First-principles data

[r²SCAN+rVV10] I4/m Ga2Te5(121)/Pm-3m ScF3(100) junction: work of separation = 0.39 J/m², shortest distance across = 1.96 Å, interface dipole = -0.42 eV
[r²SCAN+rVV10 with HSE06 band edges] F-43m YPtSb(100)/Pm-3m Mg3NF3(100): valence offset (film less substrate) = 3.22 eV, conduction offset (film less substrate) = -1.62 eV
[r2SCAN] In_Si at the ZrSi(001)/Si(111) interface, 1.95×10¹⁴ per cm² (remark: the contact is strongly strained; an idealized interface; this method failed its lab check): segregation energy (from the interior of Si) = -0.92 eV, segregation energy (from the interior of ZrSi) = -1.47 eV, partition energy (inside ZrSi less inside Si) = 0.55 eV
[r²SCAN+rVV10] C2/c LiTa3O8(010) on P63mc GaN(10-10): work of separation = 2.11 J/m², shortest distance across = 1.91 Å, interface dipole = 0.25 eV
[r²SCAN+rVV10 with HSE06 band edges] ML SnO in contact with ZrC(100) (remark: this method failed a lab check: a barrier's change between two contacts, against spectra): electron barrier = 1.899 eV, hole barrier = 2.089 eV
[r2SCAN] Pd2As/4H-SiC(000-1) contact: interface energy = 1.09 J/m²
[r²SCAN+rVV10] Fm-3m ScS(100) on F-43m YPtSb(110) (remark: this method failed a lab check: work of separation): work of separation = 1.32 J/m²
[r²SCAN+rVV10] ML phosphorene in contact with TiN(100): unrelaxed work of separation = 0.971 J/m², spacing = 2.887 Å, work function of the contact = 2.851 eV, change of vacuum level on adding the sheet = 1.395 eV
[r²SCAN+rVV10] WB(112) (α-MoB structure) with a Sb(0001) overlayer: work of separation = 1.22 J/m², work of adhesion (at most twice the metal's surface energy) = 0.60 J/m², contact angle = 0 degrees, spacing = 2.30 Å
[r2SCAN] interface between crystalline AgW and amorphous Al2O3, with 4.5 interfacial O atoms per nm² (remark: a learned potential made the glass; this method failed its lab check): effective work function = 4.610 eV
[r²SCAN+rVV10] I41/a AgTcO4(001) on Ia-3 Ho2O3(100): work of separation = 1.07 J/m², shortest distance across = 2.08 Å, interface dipole = -0.40 eV
[r²SCAN+rVV10] Fm-3m ErSb(100)/P63/mcm Ti5Si3(10-10) junction: work of separation = 2.43 J/m², shortest distance across = 2.66 Å, contact potential = 0.41 eV
[r2SCAN] amorphous Dy0.8Zn0.2O1.4 deposited on InP (remark: a learned potential made the glass; this method failed its lab check): insulator density = 7.843 g/cm³, insulator's optical permittivity = 3.862
[r2SCAN] V3Pd on SiGe(001): interface energy = 0.39 J/m²
[r²SCAN+rVV10 with HSE06 band edges] P-31m Ta2N(10-10)/Pnma SrCaGe(001) interface (remark: this method failed a lab check: a barrier's change between two metals on one substrate): electron barrier = 0.66 eV, hole barrier = 0.20 eV
[r²SCAN+rVV10] I-42d SiO2(100)/Im-3m Fe(110) junction (remark: an idealized interface; this method failed its lab check): inverse interface capacitance with frozen ions = -1.8 m²/F, added equivalent oxide thickness with frozen ions = -0.6 Å
[r2SCAN] HfW2 on Si(110): interface energy = 0.20 J/m²
[r2SCAN] B segregated at the SiO2/Si(001) interface on the Si site, roughened interface model, 1.69×10¹⁴ per cm² (remark: a nearly equal site gives another shift; energies inside the insulator are largely the cost of charging the slab; an idealized interface; this method failed its lab check): energy relative to the main interface site (as an interstitial, in the interior of SiO2) = 2.86 eV, energy relative to the main interface site (in place of O, in the interior of SiO2) = 2.81 eV
[r²SCAN+rVV10 with HSE06 band edges] vertical PdS2/PtS2 heterostructure of monolayers: electron barrier from the lower sheet into the upper = 0.197 eV
[r²SCAN+rVV10 with HSE06 band edges] P63/mmc Ti2AlN(0001)/Pnma Sb2Se3(101) interface (remark: this method failed a lab check: a barrier's change between two metals on one substrate): electron barrier = 0.74 eV, hole barrier = 0.60 eV
[r2SCAN] NbSi2/AlN(10-10) contact: interface energy = 2.70 J/m²
[r²SCAN with HSE06 band edges] interface between ReTi and amorphous HfO2 (remark: a learned potential made the glass; doubtful): hole barrier = 4.202 eV
[r²SCAN with HSE06 band edges] interface between crystalline HfWN2 and amorphous Al2O3, with 7 interfacial O atoms per nm² (remark: a learned potential made the glass; doubtful): hole barrier = 3.052 eV
[r²SCAN+rVV10] Ti-terminated Ti2SnC(0001) (211 MAX structure) with a Mg(0001) overlayer: work of separation = 2.61 J/m², work of adhesion (at most twice the metal's surface energy) = 1.33 J/m², contact angle = 0 degrees, spacing = 2.62 Å
[r2SCAN] amorphous La0.9Hf0.1O0.94N0.4 deposited on 4H-SiC (remark: a learned potential made the glass): insulator density = 6.049 g/cm³, insulator's optical permittivity = 4.835
[r²SCAN+rVV10] P6/mmm ZrB2(10-11)/Ia-3 Gd2O3(110) junction (remark: this method failed a lab check: work of separation): work of separation = 1.55 J/m²
[r²SCAN+rVV10] I4/m Ta4N5(100)/Cmc21 Ag2GeS3(100) junction: shortest distance across = 2.42 Å, interface dipole = -1.07 eV
[r²SCAN+rVV10] P63mc CdS(10-10)/P21/m V2O5(001) junction: work of separation = 0.27 J/m², shortest distance across = 2.32 Å, interface dipole = -1.09 eV
[r²SCAN+rVV10] Pmn21 Ag3PS4(010)/P-3m1 Ag2BaS2(0001) junction: work of separation = 0.60 J/m², shortest distance across = 2.49 Å, interface dipole = 0.60 eV
[r²SCAN with HSE06 band edges] Mo3Os/Ge(111) contact (remark: this method failed its lab check): electron barrier = 0.62 eV, hole barrier = 0.03 eV
[r²SCAN+rVV10 with HSE06 band edges] Pnnm Pd2B(110)/P63mc Al4SiC4(10-10) interface (remark: this method failed a lab check: a barrier's change between two metals on one substrate): electron barrier = 1.03 eV, hole barrier = 0.90 eV
[r²SCAN+rVV10] Pbca PdS2(001)/Pbam Ca2SnO4(010) junction: work of separation = 0.60 J/m², shortest distance across = 1.69 Å, interface dipole = 1.70 eV